First-principles data

The band of the antisymmetric Si-H stretch of SiH2 bonded to Cl and Sn (one mode per cell) at the reacting site after the step SiH2Cl2(g) → SiH2Cl* + Cl* (at the two atoms of one dimer (bare Si and bare Sn)) on otherwise H-covered Si(001)-2×1 (2.4 nm² cell) was studied in PBEsol (remark: the product may have lower forms), where its mean length of the bonds involved in the stretch equals 1.497 Å.
Within rev-vdW-DF2, the band of the symmetric N-H stretch of weakly hydrogen-bonded NH2 bonded to Si (the higher in wavenumber of 2 such; 4 modes per cell) on NH₂-functionalized (101) face of α-cristobalite SiO₂ (4.9 groups/nm²) (1.6 nm² cell) (remark: one of several forms of this termination) is found to have a mean length of the bonds involved in the stretch of 1.026 Å.